Calculated properties

CaAl4 (space group I4/mmm); PBEsol + defect scattering theory (remark: not checked against measurements); residual resistivity per at.% of excess Al (dilute limit, with Al on Ca's site as the compensating defect) 8.56 μΩ cm
NiAl3 (space group Pnma); r²SCAN + defect scattering theory (remark: not checked against measurements); residual resistivity per at.% of excess Al (dilute limit, with Ni vacancy as the compensating defect) 18.1 μΩ cm; residual resistivity per at.% of excess Ni (dilute limit, with Ni on Al's site as the compensating defect, at the 8d Al site) 23.1 μΩ cm
TiAl2 (space group Cmmm), cell chosen so that a < b; r²SCAN + defect scattering theory (remark: not checked against measurements); residual resistivity per at.% of excess Al (dilute limit, with Al on Ti's site as the compensating defect) 38.4 μΩ cm
ScAl (space group Pm-3m); PBEsol + defect scattering theory (remark: not checked against measurements; this defect holds the excess only below a site fraction of about 1e-03 at 400 °C); residual resistivity per at.% of excess Al (dilute limit, with Sc vacancy as the compensating defect) 27.0 μΩ cm